First-principles data

compound, symmetry, functional, remark, result
ScRhPt2, P4/mmm, r2SCAN, -, shear modulus 109 GPa; Young's modulus 280 GPa; Poisson ratio 0.28; density 14.5 g/cm³; hydrostatic bulk modulus 216 GPa; universal anisotropy index 0.34
Sc4CuC2Sb, "P-6m2, #187", r2SCAN, -, magnetisation 0.069 T; spin polarisation at Fermi level 14 %
Y3Pt5Si, Imma, r2SCAN, -, absorption of a small sphere in water (400 to 700 nm) 18 μm²/μm³; absorption of a small sphere in water (700 to 1350 nm) 5.9 μm²/μm³
CaNi5Al7, "Imm2, #44", r2SCAN, -, permittivity at 633 nm (ε1) -4.3; permittivity at 633 nm (ε2) 14
copper iodate, "P2_1/m, #11", r2SCAN+rVV10, -, mean spins with what they induce (Cu) 1 μB
La2Nb3Si4, P21/c, r2SCAN, -, nearest neighbours (Si–Si) 2.56 Å; nearest neighbours (Nb–Si) 2.60 Å; nearest neighbours (La–Si) 2.94 Å
TlCuZrSe3, "Cmcm, #63", r2SCAN, -, mean Bader basin volume (Tl) 29.0 Å³; mean Bader basin volume (Cu) 13.5 Å³; mean Bader basin volume (Zr) 13.5 Å³; mean Bader basin volume (Se) 29.6 Å³
YIrCu, "Imma, #74", r2SCAN, "metallic, and in good metals electrons carry most of the heat", bulk over shear modulus 2.81; longitudinal sound speed 4.49 km/s; transverse sound speed 2.21 km/s; mean sound speed 2.48 km/s; Debye temperature 287 K; minimum lattice thermal conductivity 0.75 W/(m K)
InSe2, C2/m, r2SCAN+rVV10, -, mean Bader charge (In) 1.18 e; mean Bader charge (Se) -0.59 e
La4IrPd2, "C2/m, #12", r2SCAN, -, energy of formation -0.72 eV per atom
La2PtAu, "Pmc2_1, #26", r2SCAN, -, states at Fermi level with spin-orbit coupling 0.79 per eV per atom
BaSn2BrF5, "P4/nmm, #129", r2SCAN, -, volume 18.3 Å³ per atom
LaTe2, P4/nmm, r2SCAN+rVV10, -, absorption of a small sphere in water (400 to 700 nm) 11 μm²/μm³; absorption of a small sphere in water (700 to 1350 nm) 14 μm²/μm³
Si2Te, "Cmcm, #63", r2SCAN+rVV10, -, reflectance (450 nm) 37 %; reflectance (550 nm) 34 %; reflectance (633 nm) 32 %; reflectance (650 nm) 32 %
TlCrBr3, Pm-3m, r2SCAN+U+rVV10, -, permittivity at 633 nm (ε1) 2.5; permittivity at 633 nm (ε2) 0.22
YTiSi2O7, "C2, #5", r2SCAN+U shifted to the HSE06 gap, -, onset of direct absorption at 1 per μm 3.34 eV; calculated onset above band gap 0.07 eV; onset of direct absorption at 10 per μm 6.15 eV; direct absorption at 589 nm 0.00 per μm; efficiency of an ideal solar cell 0.5 μm thick by direct absorption 0.9 %
Li2PdH5, "Cmcm, #63", r2SCAN, -, plasma frequency 4.13 eV; rms Fermi velocity 12.9 ×10⁵ m/s; resistivity times mean free path 37.6 ×10⁻¹⁶ Ω m²; lowest plasma frequency 0.40 eV; highest plasma frequency 7.12 eV; resistivity times mean free path along best axis 12.7 ×10⁻¹⁶ Ω m²
CaMg2Au4, "Immm, #71", r2SCAN, -, mean Bader basin volume (Ca) 13.4 Å³; mean Bader basin volume (Mg) 6.3 Å³; mean Bader basin volume (Au) 29.1 Å³
YHfCo4, "F-43m, #216", r2SCAN, -, interband ε2 (0.5 eV) 40; interband ε2 (0.75 eV) 40; interband ε2 (1 eV) 50; interband ε2 (1.25 eV) 42; interband ε2 (1.5 eV) 32; interband ε2 (2 eV) 33
NbRuRhAu, "Pmmm, #47", r2SCAN, -, mean interband ε2 from 800 to 2500 nm 42
Er2Cu2In, "P4/mbm, #127", r2SCAN, -, plasma frequency 4.06 eV; rms Fermi velocity 4.03 ×10⁵ m/s; resistivity times mean free path 13.2 ×10⁻¹⁶ Ω m²; lowest plasma frequency 3.33 eV; highest plasma frequency 5.23 eV; resistivity times mean free path along best axis 8.93 ×10⁻¹⁶ Ω m²
Hf2ZrNi4Sb4, "I-42m, #121", r2SCAN, -, bulk over shear modulus 1.70; longitudinal sound speed 4.92 km/s; transverse sound speed 2.82 km/s; mean sound speed 3.14 km/s; Debye temperature 345 K; minimum lattice thermal conductivity 0.80 W/(m K)
RbSbClF3, "P-1, #2", r2SCAN, -, nearest neighbours (Sb–F) 1.96 Å; nearest neighbours (Rb–F) 2.81 Å; nearest neighbours (Sb–Cl) 2.90 Å
SrPaS3, "Pnma, #62", r2SCAN, -, energy of formation -2.15 eV per atom